iridium interstitial in amorphous SrTiO3 (total charge +1, sample mean over the set of cells) was studied in HSE06 on r2SCAN geometries (remark: not checked against measurements; a learned potential made the glass), where its migration energy barrier to a distance of 10 Å, referenced to the lowest site equals 3.20 eV.

cubic rocksalt (B1) ZnO with 4.17% manganese substitution on the cation sublattice (stress-free, Zn46Mn2O48 SQS supercell, one configuration) was studied in r2SCAN+rVV10 (remark: not checked against measurements), where its unit-cell edge length a equals 4.261 Å.

Na solute in dititanium nitride (Ti2N) (P42/mnm, tetragonal) (Δμi ≤ 0 and vacancy E_f ≥ 0 as the only bounds on the rich limits, no limits from other compounds) was studied in RPBE on r2SCAN geometries (remark: not checked against measurements), where its Q_int (equilibrium, Ti-rich, from the most stable site) equals 2.59 eV and its Q_int (equilibrium, N-rich, from the most stable site) equals 4.36 eV.

Within LAK on r2SCAN geometries, the F-43m SiGe host with zinc incorporated at 3.12% of the germanium lattice positions (7.3×10²⁰ cm⁻³) (ordered alloy, periodic dopants in charge state q = 0, undoped lattice parameters from r2SCAN, w/o SOC) (remark: the same calculation in HSE06 missed its lab check) is found to have a rigid-band optical mass of the undoped host at the same hole density of 0.363 m_e and an unscreened plasmon energy of the undoped host at matched hole density in the rigid-band approximation (RBA) of 2.36 eV.